Computed values

crystal & case & functional & remark & result \\
\hline
fcc Au & complex formed by a substitutional manganese impurity and the vacancy (Mn$_\text{Au}$–V$_\text{Au}$), ground-state configuration along the migration path & RPBE & a rival form or path lies close; the same calculation in PBEsol missed its lab check & lowest eigenvalue of the elastic dipole tensor (positive for lattice expansion) -7.6 eV; intermediate principal elastic dipole component (sign convention: positive = expansive) -7.4 eV; highest principal component of the elastic dipole tensor, P$_{max}$ (positive for expansion of the host) -7.4 eV \\
gaseous ZrF4(NH3)⁻ & doublet, anion of: amminetetrafluorozirconium & ωB97X-D3(BJ) & the ion is at best metastable & zero-point vibrational energy (ZPVE) 1.209 eV \\
splitting of Ge(OH)$_{3}$-OSi(OH)$_{3}$ (model cluster for the oxide of SiGe) at its Ge–O bond by HF together with H$_{3}$O⁺ in aqueous medium & extra explicit H2O: 3, etchant: 1 mol/L, preassociated, mechanism: associative & PBE0-D3(BJ)/SMD//B3LYP-D4 & this method missed its lab check; the change with temperature is unreliable & per-bond log10 TST rate (rate in s⁻¹) for 1 M preassociated etchant at T = 80 °C 6.3 \\
a-In–Ga–Zn–O with cation ratio In:Ga:Zn = 1:2:1 & O atom (of a hydroxyl; neighbours Ga at 1.87 Å (which has 4 O), In at 2.21 Å (6 O), Zn at 2.30 Å (5 O); H at 0.977 Å; 0.98 Å from the defect) at interstitial H (charge +1; as a hydroxyl; nearest metals Ga at 2.4 Å, Zn at 2.7 Å, In at 2.7 Å, Ga at 2.8 Å and In at 3.0 Å), 1 eV broadening, energies calibrated against the measured ZnO peak & r2SCAN with a full core hole & not checked against measurements; a learned potential made the glass & σ$_{peak}$ (O K-edge absorption, 1st of 2 peaks) 1.54 Mb; O K-edge XAS peak cross-section (peak 2 of 2) 0.69 Mb \\
one Ag adatom on strained Cu(100) (ε$_{xx}$ = ε$_{yy}$ = +1.5%) & - & PBEsol & not checked against measurements & hopping diffusion barrier E$_{hop}$ along the lowest-barrier direction 0.484 eV; surface exchange barrier 0.946 eV \\
the Σ3 (111)[1-10] symmetric tilt grain boundary in diamond-cubic C & - & RPA & not checked against measurements; a coarse k-mesh & grain boundary energy per unit area 0.138 J/m2 \\
4H-SiC(0001), with one OH on each top Si atom, after replacing 3.1 OH per nm² by F & reaction OH(surface) + 1/2 F2(g) → F(surface) + 1/2 O2(g) + 1/2 H2(g), 0.98 nm² cell & r2SCAN+rVV10 & this method missed its lab check on metals; on the hexagonally stacked one of this polytype's two terraces; the starting surface has a lower form & coverage-averaged reaction energy, 0 → this coverage -0.57 eV \\
H adatom on free-standing monolayer 2H-WS$_{2}$ & - & rev-vdW-DF2 & such values missed their lab check & acceptor level (0/−1) above E$_{v}$ 1.65 eV; acceptor level (0/−1) below E$_{c}$ 0.21 eV; vacuum-aligned ε(0/-1) -4.28 eV \\